CoAuSn8 (C222), -3% uniaxial strain along [100], other dimensions held / PBE / density of states within about 0.2 eV of the Fermi energy: 0.431 states/eV per atom / strain energy per atom: 7.767 meV/atom / uniaxial tensile stress (negative in compression): -3.457 GPa
L12 SiNi3 / PBE (remark: doubtful) / density of states within about 0.2 eV of the Fermi energy: 0.458 states/eV per atom
ZnZr2NiIn (No. 65), external pressure of 10 GPa / LDA / density of states within about 0.2 eV of the Fermi energy: 0.555 states/eV per atom
HfAu2 (No. 139), external pressure of 2 GPa / r2SCAN / density of states within about 0.2 eV of the Fermi energy: 0.465 states/eV per atom / mean magnitude of the group velocity on the Fermi surface: 3.332 10⁵ m/s
Ni4AuCuSn2 (R-3m) / PBE / density of states within about 0.2 eV of the Fermi energy: 0.490 states/eV per atom
TaWMo2P4 (No. 38) / PBEsol / density of states within about 0.2 eV of the Fermi energy: 0.388 states/eV per atom
TiVSi4 (No. 38), (010) in-plane biaxial strain of -1.2% / vdW-DF-cx (remark: doubtful: the k-mesh, or the interpolation on it, may be too coarse) / density of states within about 0.2 eV of the Fermi energy: 0.505 states/eV per atom
Nb2AlC (P63/mmc), on the lattice of Zr2AlC / LDA / density of states within about 0.2 eV of the Fermi energy: 0.505 states/eV per atom
HfPd5 (No. 216), external pressure of 10 GPa / revPBE / density of states within about 0.2 eV of the Fermi energy: 0.657 states/eV per atom
Sn2C3Si3 (No. 6) / r2SCAN / density of states within about 0.2 eV of the Fermi energy: 0.234 states/eV per atom
Pb2Si3C3Sn2 (No. 160) / PBEsol / density of states within about 0.2 eV of the Fermi energy: 0.229 states/eV per atom
Sc4Ru2InAl (No. 47) / LAK / density of states within about 0.2 eV of the Fermi energy: 0.321 states/eV per atom